DFT results

(100) Zn2SrGeSi surface (space group I4mm, #107), 6.5 Å film
functional: N12
work function: 3.5 eV

Fe4Zn3, (001) film, about 10 Å thick ({100} on the underlying cubic axes), with In for the outermost Zn
functional: DFT-PBEsol
work function: 4.1 eV

Ru4AuAl5 (space group P4/mmm), (110) surface, 6.4 Å film
functional: DFT-PBEsol
work function: 4.9 eV

ZrS2 (zirconium disulfide), N replacing S in a sheet, 1 in 24
functional: r2SCAN+rVV10
remark: doubtful
work function: 7.1 eV

(10-10) Pd3Mo surface (space group R-3m, #166), 7.9 Å film
functional: hybrid DFT (HSE06)
work function: 4.6 eV

YPdAuIn (space group F-43m), (110) surface, 7.2 Å film
functional: DFT-PBEsol
work function: 3.8 eV

(110) NiPt3Fe4 surface (space group P4/mmm, #123), 7.5 Å film
functional: hybrid DFT (HSE06)
remark: doubtful: the cells may be in different spin or electronic states, so their differences needn't come from the stated change
work function: 4.7 eV

TaNi2S3 (space group P21/m), sheet, 1 layer
functional: DFT (LDA)
work function: 5.5 eV

(110) Cu2AuRh surface (space group P4/mmm, #123), 3.9 Å film
functional: rVV10
work function: 5.4 eV

(100) SnZr2 surface (space group P4/nmm, #129), 10.2 Å film
functional: DFT-PBEsol
work function: 3.8 eV

(10-10) PdCo surface (space group P-3m1, #164), 9.1 Å film
functional: hybrid DFT (HSE06)
work function: 4.7 eV

La2Rh3Zn (space group P63/mmc), (10-10) surface, 4.8 Å film
functional: DFT (r2SCAN)
work function: 2.6 eV